Y2CrB6 [Pbam] | r2SCAN | shear modulus of elasticity: 182 GPa | elastic modulus: 412 GPa
ordered BeTe0.25Se0.75 [Pmm2] | r2SCAN+rVV10 | heat of formation: -0.80 eV/atom